Calculated properties

HISS predicts that cubic SnCoIn2 (space group F-43m) has a mean density of states in a window of roughly ±0.2 eV centred on EF of 0.639 states/eV per atom and an average electron speed at the Fermi level of 6.919 10⁵ m/s.